Calculated properties

a parallel bilayer of InSe sliding from AbbA BccB to AbbA CaaC stacking, at -4% biaxial strain, sites lettered from the bottom, anions in capitals
functional: rev-vdW-DF2
remark: not checked against measurements; sensitive to the choice of valence shells
FK-model line energy of a shear stacking boundary: 0.601 eV/nm
γDW (tensile, Frenkel-Kontorova): 1.045 eV/nm
tensile domain wall thickness in the FK model: 6.64 nm

stack of two identically oriented BN monolayers gliding from the Ab Bc to the Ab Ca arrangement, out-of-plane pressure of 2 GPa, stacking labeled bottom to top, anions in uppercase
functional: optB86b-vdW
remark: not checked against measurements; sensitive to the choice of valence shells
FK-model line energy of a shear stacking boundary: 0.902 eV/nm
γDW (tensile, Frenkel-Kontorova): 1.445 eV/nm
tensile domain wall thickness in the FK model: 8.65 nm

AP-stacked bilayer HfSe2 along the sliding path from AbC AcB to AbC BaC, stacking listed bottom to top, anions in uppercase
functional: r2SCAN+rVV10
remark: not checked against measurements
FK-model line energy of a shear stacking boundary: 0.666 eV/nm
γDW (tensile, Frenkel-Kontorova): 1.042 eV/nm
tensile domain wall thickness in the FK model: 7.36 nm

AP-stacked bilayer PtS2 along the sliding path from AbC AcB to AbC BaC, biaxial strain of +2%, stacking sequence read from the bottom up, capital letters denote anions
functional: DFT (LDA)
remark: not checked against measurements
FK-model line energy of a shear stacking boundary: 1.062 eV/nm
γDW (tensile, Frenkel-Kontorova): 1.702 eV/nm
tensile domain wall thickness in the FK model: 4.52 nm